Relaxed structures from a DFT study of H2 adsorbed on Rh(100)

They can include metastable forms and reference structures, such as a clean host or a free molecule. Learned potentials proposed many of the starting structures, and made any amorphous part.

A slab (H2Rh80), relaxed in rev-vdW-DF2 with the first 48 atoms held:
82
Lattice="10.7803 0 0 0 10.7803 0 0 0 22.5" pbc="T T F"
Rh 0 0 6
Rh 2.695 0 6
Rh 5.39 0 6
Rh 8.085 0 6
Rh 0 2.695 6
Rh 2.695 2.695 6
Rh 5.39 2.695 6
Rh 8.085 2.695 6
Rh 0 5.39 6
Rh 2.695 5.39 6
Rh 5.39 5.39 6
Rh 8.085 5.39 6
Rh 0 8.085 6
Rh 2.695 8.085 6
Rh 5.39 8.085 6
Rh 8.085 8.085 6
Rh 1.347 1.347 7.906
Rh 4.043 1.347 7.906
Rh 6.738 1.347 7.906
Rh 9.433 1.347 7.906
Rh 1.347 4.043 7.906
Rh 4.043 4.043 7.906
Rh 6.738 4.043 7.906
Rh 9.433 4.043 7.906
Rh 1.347 6.738 7.906
Rh 4.043 6.738 7.906
Rh 6.738 6.738 7.906
Rh 9.433 6.738 7.906
Rh 1.347 9.433 7.906
Rh 4.043 9.433 7.906
Rh 6.738 9.433 7.906
Rh 9.433 9.433 7.906
Rh 0 0 9.811
Rh 2.695 0 9.811
Rh 5.39 0 9.811
Rh 8.085 0 9.811
Rh 0 2.695 9.811
Rh 2.695 2.695 9.811
Rh 5.39 2.695 9.811
Rh 8.085 2.695 9.811
Rh 0 5.39 9.811
Rh 2.695 5.39 9.811
Rh 5.39 5.39 9.811
Rh 8.085 5.39 9.811
Rh 0 8.085 9.811
Rh 2.695 8.085 9.811
Rh 5.39 8.085 9.811
Rh 8.085 8.085 9.811
Rh 1.347 1.346 11.732
Rh 4.043 1.346 11.732
Rh 6.738 1.346 11.73
Rh 9.432 1.346 11.73
Rh 1.347 4.045 11.732
Rh 4.043 4.045 11.732
Rh 6.738 4.044 11.73
Rh 9.432 4.044 11.73
Rh 1.348 6.737 11.737
Rh 4.042 6.737 11.737
Rh 6.737 6.736 11.738
Rh 9.434 6.736 11.738
Rh 1.348 9.433 11.737
Rh 4.042 9.433 11.737
Rh 6.736 9.434 11.738
Rh 9.434 9.434 11.738
Rh 0.006 0.012 13.557
Rh 2.695 0.001 13.557
Rh 5.385 0.012 13.557
Rh 8.085 0.022 13.555
Rh -0.001 2.695 13.554
Rh 2.695 2.695 13.555
Rh 5.391 2.695 13.554
Rh 8.085 2.695 13.553
Rh 0.005 5.378 13.557
Rh 2.695 5.389 13.557
Rh 5.385 5.379 13.557
Rh 8.085 5.368 13.556
Rh 0.005 8.085 13.582
Rh 2.695 8.085 13.556
Rh 5.385 8.085 13.581
Rh 8.085 8.085 13.606
H 6.736 8.086 14.729
H 9.434 8.089 14.729

A slab (H2Rh80), relaxed in rev-vdW-DF2 with the first 48 atoms held:
82
Lattice="10.7803 0 0 0 10.7803 0 0 0 22.5" pbc="T T F"
Rh 0 0 6
Rh 2.695 0 6
Rh 5.39 0 6
Rh 8.085 0 6
Rh 0 2.695 6
Rh 2.695 2.695 6
Rh 5.39 2.695 6
Rh 8.085 2.695 6
Rh 0 5.39 6
Rh 2.695 5.39 6
Rh 5.39 5.39 6
Rh 8.085 5.39 6
Rh 0 8.085 6
Rh 2.695 8.085 6
Rh 5.39 8.085 6
Rh 8.085 8.085 6
Rh 1.347 1.347 7.906
Rh 4.043 1.347 7.906
Rh 6.738 1.347 7.906
Rh 9.433 1.347 7.906
Rh 1.347 4.043 7.906
Rh 4.043 4.043 7.906
Rh 6.738 4.043 7.906
Rh 9.433 4.043 7.906
Rh 1.347 6.738 7.906
Rh 4.043 6.738 7.906
Rh 6.738 6.738 7.906
Rh 9.433 6.738 7.906
Rh 1.347 9.433 7.906
Rh 4.043 9.433 7.906
Rh 6.738 9.433 7.906
Rh 9.433 9.433 7.906
Rh 0 0 9.811
Rh 2.695 0 9.811
Rh 5.39 0 9.811
Rh 8.085 0 9.811
Rh 0 2.695 9.811
Rh 2.695 2.695 9.811
Rh 5.39 2.695 9.811
Rh 8.085 2.695 9.811
Rh 0 5.39 9.811
Rh 2.695 5.39 9.811
Rh 5.39 5.39 9.811
Rh 8.085 5.39 9.811
Rh 0 8.085 9.811
Rh 2.695 8.085 9.811
Rh 5.39 8.085 9.811
Rh 8.085 8.085 9.811
Rh 1.348 1.348 11.737
Rh 4.042 1.348 11.737
Rh 6.736 1.349 11.738
Rh 9.434 1.349 11.738
Rh 1.347 4.041 11.732
Rh 4.043 4.041 11.732
Rh 6.738 4.041 11.73
Rh 9.432 4.041 11.73
Rh 1.347 6.74 11.732
Rh 4.043 6.74 11.732
Rh 6.738 6.739 11.73
Rh 9.432 6.739 11.73
Rh 1.348 9.433 11.737
Rh 4.042 9.433 11.737
Rh 6.736 9.431 11.738
Rh 9.434 9.431 11.738
Rh 0.005 0 13.582
Rh 2.695 0 13.556
Rh 5.385 0 13.582
Rh 8.086 0 13.607
Rh 0.005 2.707 13.557
Rh 2.695 2.696 13.557
Rh 5.384 2.706 13.557
Rh 8.085 2.717 13.556
Rh -0.001 5.39 13.554
Rh 2.695 5.39 13.555
Rh 5.391 5.39 13.554
Rh 8.085 5.39 13.553
Rh 0.005 8.074 13.557
Rh 2.695 8.085 13.557
Rh 5.384 8.074 13.557
Rh 8.085 8.063 13.556
H 6.734 0 14.73
H 9.435 0.001 14.73

A slab (H2Rh80), relaxed in rev-vdW-DF2 with the first 48 atoms held:
82
Lattice="10.7803 0 0 0 10.7803 0 0 0 22.5" pbc="T T F"
Rh 0 0 6
Rh 2.695 0 6
Rh 5.39 0 6
Rh 8.085 0 6
Rh 0 2.695 6
Rh 2.695 2.695 6
Rh 5.39 2.695 6
Rh 8.085 2.695 6
Rh 0 5.39 6
Rh 2.695 5.39 6
Rh 5.39 5.39 6
Rh 8.085 5.39 6
Rh 0 8.085 6
Rh 2.695 8.085 6
Rh 5.39 8.085 6
Rh 8.085 8.085 6
Rh 1.347 1.347 7.906
Rh 4.043 1.347 7.906
Rh 6.738 1.347 7.906
Rh 9.433 1.347 7.906
Rh 1.347 4.043 7.906
Rh 4.043 4.043 7.906
Rh 6.738 4.043 7.906
Rh 9.433 4.043 7.906
Rh 1.347 6.738 7.906
Rh 4.043 6.738 7.906
Rh 6.738 6.738 7.906
Rh 9.433 6.738 7.906
Rh 1.347 9.433 7.906
Rh 4.043 9.433 7.906
Rh 6.738 9.433 7.906
Rh 9.433 9.433 7.906
Rh 0 0 9.811
Rh 2.695 0 9.811
Rh 5.39 0 9.811
Rh 8.085 0 9.811
Rh 0 2.695 9.811
Rh 2.695 2.695 9.811
Rh 5.39 2.695 9.811
Rh 8.085 2.695 9.811
Rh 0 5.39 9.811
Rh 2.695 5.39 9.811
Rh 5.39 5.39 9.811
Rh 8.085 5.39 9.811
Rh 0 8.085 9.811
Rh 2.695 8.085 9.811
Rh 5.39 8.085 9.811
Rh 8.085 8.085 9.811
Rh 1.348 1.346 11.732
Rh 4.043 1.346 11.73
Rh 6.737 1.346 11.73
Rh 9.432 1.346 11.732
Rh 1.348 4.045 11.732
Rh 4.043 4.044 11.73
Rh 6.737 4.044 11.73
Rh 9.432 4.045 11.732
Rh 1.347 6.737 11.737
Rh 4.041 6.736 11.738
Rh 6.738 6.737 11.738
Rh 9.433 6.738 11.737
Rh 1.347 9.433 11.737
Rh 4.041 9.434 11.738
Rh 6.738 9.434 11.738
Rh 9.433 9.433 11.737
Rh -0.001 0.001 13.557
Rh 2.689 0.011 13.557
Rh 5.39 0.022 13.556
Rh 8.09 0.012 13.557
Rh 0 2.695 13.556
Rh 2.696 2.695 13.554
Rh 5.39 2.695 13.553
Rh 8.085 2.695 13.554
Rh -0.001 5.39 13.557
Rh 2.689 5.379 13.557
Rh 5.39 5.368 13.556
Rh 8.09 5.379 13.557
Rh 0 8.085 13.556
Rh 2.69 8.085 13.58
Rh 5.39 8.085 13.606
Rh 8.091 8.085 13.583
H 4.042 8.086 14.729
H 6.741 8.088 14.73

A slab (H2Rh80), relaxed in rev-vdW-DF2 with the first 48 atoms held:
82
Lattice="10.7803 0 0 0 10.7803 0 0 0 22.5" pbc="T T F"
Rh 0 0 6
Rh 2.695 0 6
Rh 5.39 0 6
Rh 8.085 0 6
Rh 0 2.695 6
Rh 2.695 2.695 6
Rh 5.39 2.695 6
Rh 8.085 2.695 6
Rh 0 5.39 6
Rh 2.695 5.39 6
Rh 5.39 5.39 6
Rh 8.085 5.39 6
Rh 0 8.085 6
Rh 2.695 8.085 6
Rh 5.39 8.085 6
Rh 8.085 8.085 6
Rh 1.347 1.347 7.906
Rh 4.043 1.347 7.906
Rh 6.738 1.347 7.906
Rh 9.433 1.347 7.906
Rh 1.347 4.043 7.906
Rh 4.043 4.043 7.906
Rh 6.738 4.043 7.906
Rh 9.433 4.043 7.906
Rh 1.347 6.738 7.906
Rh 4.043 6.738 7.906
Rh 6.738 6.738 7.906
Rh 9.433 6.738 7.906
Rh 1.347 9.433 7.906
Rh 4.043 9.433 7.906
Rh 6.738 9.433 7.906
Rh 9.433 9.433 7.906
Rh 0 0 9.811
Rh 2.695 0 9.811
Rh 5.39 0 9.811
Rh 8.085 0 9.811
Rh 0 2.695 9.811
Rh 2.695 2.695 9.811
Rh 5.39 2.695 9.811
Rh 8.085 2.695 9.811
Rh 0 5.39 9.811
Rh 2.695 5.39 9.811
Rh 5.39 5.39 9.811
Rh 8.085 5.39 9.811
Rh 0 8.085 9.811
Rh 2.695 8.085 9.811
Rh 5.39 8.085 9.811
Rh 8.085 8.085 9.811
Rh 1.348 1.347 11.737
Rh 4.043 1.347 11.737
Rh 6.736 1.348 11.732
Rh 9.435 1.348 11.732
Rh 1.346 4.042 11.738
Rh 4.044 4.042 11.738
Rh 6.737 4.043 11.73
Rh 9.434 4.043 11.73
Rh 1.346 6.739 11.738
Rh 4.044 6.739 11.738
Rh 6.736 6.737 11.73
Rh 9.434 6.737 11.73
Rh 1.347 9.433 11.737
Rh 4.043 9.433 11.737
Rh 6.736 9.432 11.732
Rh 9.435 9.432 11.732
Rh -0.001 0 13.557
Rh 2.695 0 13.556
Rh 5.391 0 13.557
Rh 8.085 0 13.555
Rh 2.695 2.69 13.583
Rh 5.402 2.689 13.557
Rh 8.085 2.695 13.554
Rh 10.769 2.689 13.557
Rh 2.695 5.391 13.606
Rh 5.412 5.39 13.556
Rh 8.085 5.39 13.553
Rh 10.758 5.39 13.556
Rh 2.695 8.09 13.581
Rh 5.402 8.09 13.557
Rh 8.085 8.084 13.554
Rh 10.769 8.09 13.557
H 2.696 4.04 14.729
H 2.695 6.738 14.73

A slab (H2Rh80), relaxed in rev-vdW-DF2 with the first 48 atoms held:
82
Lattice="10.7803 0 0 0 10.7803 0 0 0 22.5" pbc="T T F"
Rh 0 0 6
Rh 2.695 0 6
Rh 5.39 0 6
Rh 8.085 0 6
Rh 0 2.695 6
Rh 2.695 2.695 6
Rh 5.39 2.695 6
Rh 8.085 2.695 6
Rh 0 5.39 6
Rh 2.695 5.39 6
Rh 5.39 5.39 6
Rh 8.085 5.39 6
Rh 0 8.085 6
Rh 2.695 8.085 6
Rh 5.39 8.085 6
Rh 8.085 8.085 6
Rh 1.347 1.347 7.906
Rh 4.043 1.347 7.906
Rh 6.738 1.347 7.906
Rh 9.433 1.347 7.906
Rh 1.347 4.043 7.906
Rh 4.043 4.043 7.906
Rh 6.738 4.043 7.906
Rh 9.433 4.043 7.906
Rh 1.347 6.738 7.906
Rh 4.043 6.738 7.906
Rh 6.738 6.738 7.906
Rh 9.433 6.738 7.906
Rh 1.347 9.433 7.906
Rh 4.043 9.433 7.906
Rh 6.738 9.433 7.906
Rh 9.433 9.433 7.906
Rh 0 0 9.811
Rh 2.695 0 9.811
Rh 5.39 0 9.811
Rh 8.085 0 9.811
Rh 0 2.695 9.811
Rh 2.695 2.695 9.811
Rh 5.39 2.695 9.811
Rh 8.085 2.695 9.811
Rh 0 5.39 9.811
Rh 2.695 5.39 9.811
Rh 5.39 5.39 9.811
Rh 8.085 5.39 9.811
Rh 0 8.085 9.811
Rh 2.695 8.085 9.811
Rh 5.39 8.085 9.811
Rh 8.085 8.085 9.811
Rh 1.348 1.347 11.735
Rh 4.042 1.347 11.735
Rh 6.737 1.348 11.733
Rh 9.433 1.348 11.733
Rh 1.347 4.042 11.733
Rh 4.043 4.042 11.733
Rh 6.738 4.043 11.734
Rh 9.432 4.043 11.734
Rh 1.347 6.738 11.733
Rh 4.043 6.738 11.733
Rh 6.738 6.737 11.734
Rh 9.432 6.737 11.734
Rh 1.348 9.433 11.735
Rh 4.042 9.433 11.735
Rh 6.737 9.432 11.733
Rh 9.433 9.432 11.733
Rh 2.695 0 13.568
Rh 5.394 0 13.556
Rh 8.085 0 13.556
Rh 10.776 0 13.556
Rh 0 2.695 13.557
Rh 2.695 2.699 13.556
Rh 5.39 2.695 13.557
Rh 8.085 2.695 13.557
Rh 0 5.39 13.557
Rh 2.695 5.39 13.556
Rh 5.39 5.39 13.557
Rh 8.085 5.39 13.557
Rh 0 8.085 13.557
Rh 2.695 8.081 13.556
Rh 5.39 8.085 13.557
Rh 8.085 8.085 13.557
H 2.638 10.728 16.116
H 2.648 10.732 16.874
